With HSE, we obtain for grattarolaite (Fe3O3(PO4)) a computed Eg^dir of 3.84 eV.
With HSE, we obtain for trigonal NaBaCrCl6 (space group #149) a computed Eg^dir of 4.21 eV.
With HSE, we obtain for tetragonal RaReO4 (space group #88) a computed Eg^dir of 2.18 eV.
With HSE, we obtain for Cs2RbSn2Br7 (space group I4/mmm) a computed Eg^dir of 1.34 eV, a computed electronic band gap Eg with SOC included of 1.11 eV and a computed minimum vertical band gap in the presence of SOC of 1.11 eV.
Calculations on monoclinic Na3SmEr2Te6 (space group #12) with HSE (remark: 4f levels left out) yield a computed Eg^dir of 2.44 eV, a computed electronic band gap Eg with SOC included of 1.46 eV and a computed minimum vertical band gap in the presence of SOC of 2.30 eV.
With HSE, we obtain for rhombohedral TlNi2S3 (space group #166) a computed Eg^dir of 1.35 eV, a computed electronic band gap Eg with SOC included of 1.25 eV and a computed minimum vertical band gap in the presence of SOC of 1.34 eV.
Calculations on orthorhombic (ClO2)NbF6 (space group #59) with r2SCAN+rVV10 yield a computed Eg^dir of 3.06 eV.
Calculations on Sr2BiInO6 (space group P21/c) with HSE yield a computed Eg^dir of 2.20 eV, a computed electronic band gap Eg with SOC included of 2.21 eV and a computed minimum vertical band gap in the presence of SOC of 2.21 eV.
With HSE, we obtain for cubic BaSrAgBi (space group #216) a computed Eg^dir of 0.71 eV, a computed electronic band gap Eg with SOC included of 0.16 eV and a computed minimum vertical band gap in the presence of SOC of 0.65 eV.
Calculations on orthorhombic CrAsTe (space group #29) with HSE yield a computed Eg^dir of 1.42 eV and a computed electronic band gap Eg with SOC included of 1.03 eV.
Calculations on cubic Ra2CaWO6 (space group #225) with r²SCAN yield a computed Eg^dir of 3.29 eV and a computed electronic band gap Eg with SOC included of 3.26 eV.
Calculations on monoclinic Na2TcI8 (space group #12) with HSE yield a computed Eg^dir of 1.68 eV.